Calculated properties

Task: estimate the PET-MAD-S 1.6 (machine-learned potential) result for BGa₃P₃Sb in P3m1, no. 156.
Answer: shear modulus (VRH average) 43.79 GPa, Young's modulus (Voigt–Reuss–Hill average) 111.0 GPa, elastic modulus C11 128.3 GPa, elastic modulus C12 51.40 GPa, elastic modulus C13 41.58 GPa and elastic modulus C33 196.7 GPa